| formula | system | theory | remark | energy of the segregated solute minus that of the solute on a substitutional site in bulk Mo [eV] |
|---|---|---|---|---|
| Mo (bcc) sigma-5 (210)[001] symmetric tilt boundary containing Hf | substituted for the most compressed Mo atom, one solute atom per 0.89 nm² of grain boundary | r2SCAN | this method missed its lab check | 0.08 |